Simulation summary

| formula | symmetry | method | transverse sound velocity vt of the polycrystalline aggregate [km/s] | Debye temperature from elastic wave velocities [K] |
|---|---|---|---|---|
| Lu4PdAuCu2 | #6 | PET-OMat-S (machine-learned potential) | 1.635 | 198.3 |
| Cu3AgHg2Si2S8 | #1 | PET-OMat-S (machine-learned potential) | 2.161 | 264.1 |
| Sc8Ir4ZnIn | #12 | PET-OMat-S (machine-learned potential) | 2.076 | 257.2 |
| Zr5ScSn2 | I4/mmm | r2SCAN | 2.537 | 300.1 |
| Mg3SnSTeSe2 | #8 | PET-MAD-S 1.6 (machine-learned potential) | 2.512 | 291.5 |
| La4Ir4Zn3Pd | #10 | r2SCAN | 1.728 | 216.7 |
| Sc2Cu4AlGa5 | #65 | PBEsol | 3.137 | 419.2 |
| Mg3ZnAg2F10 | #8 | PBEsol | 2.332 | 335.5 |
| BaCuPd2O4 | Ama2 | MACE-MPA-0 (machine-learned potential) | 2.742 | 384.5 |
| Ir3RhSn2 | Pmn21 | PET-MAD-S 1.6 (machine-learned potential) | 2.207 | 293.5 |
| Al5P2Sb3 | Imm2 | PET-OMat-S (machine-learned potential) | 3.079 | 343.8 |
| PdPtCuAl | Fmmm | r2SCAN | 2.355 | 329.7 |
| Ba4Sr8Mg3In | I4mm | PET-OMat-S (machine-learned potential) | 1.600 | 145.1 |
| K2Rb3AuO2Te | #25 | PBEsol | 1.613 | 169.8 |
| Ga2ScIn3N6 | P1 | PET-OMat-S (machine-learned potential) | 3.241 | 443.7 |
| Ti3Cu2AgS8 | #166 | PBEsol | 2.501 | 322.6 |
| CsRbAuP | Ama2 | PBEsol | 1.100 | 116.0 |
| BaSrAl4S8 | #21 | PET-MAD-S 1.6 (machine-learned potential) | 2.835 | 321.5 |
| ScU3Co6Ge2 | P3m1 | SevenNet-0 (machine-learned potential) | 1.409 | 194.3 |
| Pt6Al5In3Si | #146 | r2SCAN | 2.455 | 317.0 |
| NbV5IrAu | #25 | PET-OMat-S (machine-learned potential) | 2.822 | 384.1 |
| RaI4 | #2 | PBEsol | 0.973 | 92.98 |
| HfCo2Ga5 | #139 | PBEsol | 2.838 | 389.6 |
| Sc4Ni8Pt8ZnAu3 | #42 | PET-OMat-S (machine-learned potential) | 2.252 | 303.3 |
| Cu3AgZn2Si2S8 | #5 | PET-MAD-S 1.6+D3(BJ) (machine-learned potential) | 2.537 | 322.1 |
| NaLiZnSe2 | #12 | PBEsol | 1.988 | 235.8 |
| CuNi5In2 | #38 | SevenNet-l3i5 (machine-learned potential) | 2.010 | 285.8 |
| Sc5CuSe5S3 | #8 | PET-MAD-S 1.6 (machine-learned potential) | 2.408 | 283.1 |
| CaMgAgGaSe4 | #82 | HSE06 | 1.670 | 185.2 |
| Hf2ZrTi3Sn3 | #38 | MACE-MPA-0 (machine-learned potential) | 2.345 | 285.7 |
| TiNb2Mo5 | I4/mmm | PET-OMAD-S (machine-learned potential) | 2.494 | 333.8 |
| ordered CoAl0.75Ga1.25 | #215 | PET-OMat-S (machine-learned potential) | 2.449 | 331.6 |